## lead sulfide (R3m, no. 160)
PBEsol results
a: 16.70 Å
lattice parameter c: 10.22 Å

## AlAs, (110) film, about 14 Å thick, with Sb for the outermost As
PBE results
electron affinity (EA): 4.42 eV